Simulation summary

Formula & Space group & Theory & Result \\
\hline
MnAl & #123 & MS-PBEl & net moment 1.3 μB/atom \\
Mn$_{4}$Fe$_{5}$Si$_{3}$ & #44 & PBEsol & density of states within about 0.4 eV of the Fermi level 0.957 states/eV per atom; spin polarisation near the Fermi level 23.89 %; largest spin moment on one atom 2.206 μB \\